Q: What does r2SCAN+rVV10 give for interstitial Ga in Ga2SiTe [I-42d]?
A: The volume that one added Ga atom takes up is 22.4 Å³ and the change of the cell's net moment with one Ga atom added is 0.00 μB.

Q: What does DFT-r2SCAN give for Ga at an interstitial site in InIr2O6 [P2_1/m, no. 11]?
A: The volume that one added Ga atom takes up is 16.3 Å³ and the change of the cell's net moment with one Ga atom added is 1.01 μB.

Task: estimate the DFT-r2SCAN result for Ga at an interstitial site in Zr3Ta2C5 [R-3m, no. 166] (remark: with one C atom pushed out of its site).
Answer: volume that one added Ga atom takes up 20.9 Å³

Task: estimate the DFT-r2SCAN result for Ga at an interstitial site in Hf2Al4C5 [R-3m, no. 166] (remark: with one Al atom pushed out of its site).
Answer: volume that one added Ga atom takes up 7.3 Å³